Ag1 Hf4 Ir1 (P4/mmm, No. 123) by r2SCAN => plasma energy ħω_p 3.48 eV, √⟨v_F²⟩ 4.09 ×10⁵ m/s, ρλ 17.8 ×10⁻¹⁶ Ω m², ħω_p,min 2.16 eV, ħω_p (max) 3.98 eV, ρ_0λ along the best axis 13.6 ×10⁻¹⁶ Ω m²
La2 S4 Sr1 Y1 (P2/m, No. 10) by r2SCAN => reflectivity (450 nm) 10 %, reflectivity (550 nm) 24 %, reflectivity (633 nm) 40 %, reflectivity (650 nm) 46 %